| Compound | Symmetry | Method | Remark | Net moment [μB/atom] |
|---|---|---|---|---|
| Be2F17H4Li2Lu3NNa | P31c, trigonal | r²SCAN | - | 0.00 |
| Ti6SnN3 | Cmcm | r²SCAN | - | 0.00 |
| C4VW3 | P63/mmc, hexagonal | r²SCAN | the magnetic order is undecided | 0.09 |
| B8C4Nb3V8Zr | Cmmm, orthorhombic | r²SCAN | - | 0.00 |
| Re4Ta3Zr | P4/mmm, tetragonal | r²SCAN | - | 0.00 |
| O3TiV | R-3, rhombohedral | r²SCAN | - | 0.00 |
| HfOS | P213 | r2SCAN+rVV10 | - | 0.00 |
| Ca2BiScO6 | P21/c | r²SCAN | - | 0.00 |
| Mg2Si2Th | P4/mmm, tetragonal | r²SCAN | - | 0.00 |
| Zr3SiB5 | P-62m | r²SCAN | - | 0.00 |
| sphalerite (zinc sulfide) | - | r²SCAN | - | 0.00 |
| B4C | C2 | r2SCAN+rVV10 | - | 0.00 |
| HfNF | C2221 | r²SCAN | - | 0.00 |
| B2TaV2W | Amm2, orthorhombic | r²SCAN | - | 0.00 |